Simulation summary

- adsorbate-free Cu(111), surface Cu atom (bonded to 9 Cu, and to Cl and Mo of the adsorbate; 0.1 Å above the adsorbate-free surface's top heavy atom) beside intact adsorbed MoO2Cl2, coverage 1.14 per nm²: r²SCAN+rVV10 (remark: partly dissociated, with a bond stretched by over 18%; at best metastable, as a reacted form is lower) d_min(Cu–Cu) 2.53 Å, maximum bond distance r_max(Cu–Cu) 2.59 Å, Cu–Cl bond length to the adsorbate 2.56 Å, Cu–Mo bond length to the adsorbate 3.23 Å